Al5AsSb4 in Cm; DFT-LDA; me*: 0.32 m₀
CdSnGeO5 in C2/c; r2SCAN meta-GGA; me*: 0.27 m₀
KBaHgAs in F-43m; TASK; me*: 0.24 m₀
KMg2InSe2S2 in Fmm2; HSE06 hybrid DFT; me*: 0.25 m₀
ordered Mg0.75Hg0.25S in Cmmm; TPSS; me*: 0.27 m₀
RbScZnBr4Cl2 in C2; DFT (PBEsol) (remark: doubtful); me*: 1.24 m₀
LiZnAsO4 in I-4; DFT (PBEsol); me*: 0.46 m₀
KHCl2 in R-3m; BEEF-vdW; me*: 0.54 m₀
CaAg2Se2 in P-3m1; r2SCAN meta-GGA; me*: 0.14 m₀
Ti2N2O in Cmc2_1; DFT-LDA; me*: 0.90 m₀
Zn2GeSiAs4 in I-4; optB88-vdW (remark: doubtful: the gap is so narrow that the bands may be inverted); me*: 0.02 m₀
Li2PbGeCl6 in R3; HISS; me*: 1.11 m₀
Zn2SiGePAs3 in P1; DFT (PBEsol) (remark: doubtful); me*: 0.16 m₀
Cs2Na3LiBiAs in Pm; PBEsol+D3 (remark: doubtful: the gap is so narrow that the bands may be inverted); me*: 0.07 m₀
RbAlO2 in I-42d; N12; me*: 0.40 m₀
PbCdSe2 in R-3m; DFT-LDA (remark: doubtful: the gap is so narrow that the bands may be inverted); me*: 0.19 m₀
In4Al3P6Bi in Cm; DFT-LDA; me*: 0.07 m₀
GaAl4PAs4 in Imm2; DFT (PBEsol) (remark: doubtful); me*: 0.32 m₀
NaRhS2 in R-3m; r²SCAN+D3(BJ)-ATM; me*: 0.40 m₀
lutetium pyrosilicate (Lu2Si2O7) in Fd-3m; DFT (PBEsol); me*: 1.13 m₀
In2Ga3BP6 in Pmm2; r2SCAN meta-GGA; me*: 0.35 m₀
Hf2ZrS2Se4 in C2/m; TASK (remark: doubtful); me*: 0.57 m₀
Cu2ZnSiS2Se2 in C2; DFT (PBEsol); me*: 0.14 m₀
InAl2P2As in I-4m2; DFT (PBEsol) (remark: doubtful); me*: 0.33 m₀
Hg3Zn4S7 in I-4m2; DFT-LDA; me*: 0.08 m₀
Mg2Zn3Se4Te in Imm2; DFT-LDA; me*: 0.13 m₀
Cd6S3Se2Te in P-4m2; DFT (PBEsol); me*: 0.07 m₀
Ag2RbPS4 in I-42m; DFT (PBEsol); me*: 0.23 m₀
Na2AuCoO4 in Cm; HSE12s; me*: 1.43 m₀
silver antimony sulfide (AgSbS2) in Pnma; r²SCAN+D3(BJ); me*: 0.36 m₀
RbBiSeTe in R3m; r2SCAN meta-GGA; me*: 0.18 m₀
Nb4N4SO3 in P1; r2SCAN meta-GGA (remark: doubtful); me*: 1.09 m₀